First-principles data

Task: estimate the a fit to the RPA's screening (on r²SCAN's bands) result for SrZrTeO6 (space group P312).
Answer: range-separation parameter of the model dielectric function 1.38 Å⁻¹

Task: estimate the a fit to the RPA's screening (on r²SCAN's bands) result for Zn4SeS3 (space group P-43m).
Answer: range-separation parameter of the model dielectric function 1.27 Å⁻¹